Computed values

With a thermal average over PBEsol's bands (fitted to HSE06's, with spin-orbit coupling), we obtain for HgBeSe2 (space group I-42d) a hole conductivity effective mass (HSE06 bands) of 0.693 m_0.
Calculations on Cs1 Er1 Te2 (space group P63/mmc) with a thermal average over PBEsol's bands (fitted to HSE06's) yield a hole conductivity effective mass (HSE06 bands) of 0.608 m_0.
Calculations on Ga2 Mg2 S1 Se4 (space group P-3m1) with a thermal average over PBEsol's bands (fitted to HSE06's, with spin-orbit coupling) yield a hole conductivity effective mass (HSE06 bands) of 0.912 m_0.
With a thermal average over PBEsol's bands (fitted to HSE06's, with spin-orbit coupling), we obtain for Mg1 P2 Sn1 (space group I-42d) (carriers: holes) a hole conductivity effective mass (HSE06 bands) of 0.656 m_0.